DFT results

| Formula | Space group | Functional | Single-crystal elastic constant C11 [GPa] | Single-crystal elastic constant C12 [GPa] | Single-crystal elastic constant C13 [GPa] | Single-crystal elastic constant C33 [GPa] | Single-crystal elastic constant C44 [GPa] |
|---|---|---|---|---|---|---|---|
| NaAlS2 | P-4m2 | LDA | 99.80 | 12.12 | 35.24 | 88.28 | -3.81 |